{"formula": "free-standing graphene sheet with a six-atom vacancy (one ring), O substituted at its 6 edge sites and one NO molecule on top", "case": "in its physisorption well on the way in", "xc": "RPBE-D3(0) on r²SCAN+rVV10 geometries", "total magnetic moment [Bohr magnetons]": 1}
{"formula": "Si on C's site near the interface of SiO2 on 4H-SiC(1-100)", "case": "5.6 Å into the 4H-SiC from interface 2, at a site bonded to 4 Si", "xc": "DFT-HSE06", "remark": "one site in one model", "net spin moment, q = +2 [Bohr magnetons]": 0.00, "distance from the Si atom to its nearest bonded neighbour, Si, charge state +2 [angstrom]": 2.169, "IAO partial charge on Si (charge state +2) [e]": 0.00}